First-principles data

Crystal	Symmetry	Method	Remark	Result	experiment
ScInSe₂	R3̄m	r²SCAN+rVV10	the crystal is unstable	decomposition energy for Se(s) loss 1.02 eV per Se atom	-
CaAuTl	Pnma	r²SCAN	-	bulk elastic modulus 54 GPa	-
Ge2Te3	P-31m	HSE06 with spin-orbit coupling	-	calculated band gap Eg 0.00 eV	-
Os₂Si₃	P4̄c2	HSE	-	calculated band gap Eg 1.26 eV	Os2Si3 (Ru2Si3 type, orthorhombic, Pbcn): band gap = 2.3 eV (300 K, direct)
Sr₃(BO₃)₂	R3̄c	r²SCAN	-	rigidity modulus 21 GPa; Young's modulus of elasticity 57 GPa	-
Mg₇Ga	P6̄m2	r²SCAN	-	rigidity modulus 21 GPa; Young's modulus of elasticity 55 GPa	-
Mn₃InC	Pm3̄m	r²SCAN	the magnetic order is undecided	largest site-resolved magnetic moment 3.19 Bohr magnetons; spontaneous magnetization 0.00 T; abs((N_↑ − N_↓)/(N_↑ + N_↓)) at EF 0.00 %; energy of the lowest non-ferromagnetic order relative to the ferromagnetic state -1 meV per magnetic atom	-
Ge₃As₂Se₆	R3̄m	HSE	-	calculated band gap Eg 0.57 eV	-